Calculations on PtNiGe2(0 1 0) (P21/m) (7.2 Å film) with PBEsol yield a WF of 4.74 eV.
Calculations on the (001) surface of TiGe2O6 (C2) (5.9 Å film) with PBE yield a valence band maximum below the vacuum level of 7.78 eV.
Calculations on the (001) surface of alpha-cristobalite GeO2 (P41212) (5.5 Å film) with PBEsol (remark: doubtful: it includes the strain energy of another functional's geometry) yield a specific surface energy of 1.55 J/m2.
With B3LYP, we obtain for O3-NaCoO2 (R-3m) a computed energy band gap of 4.21 eV.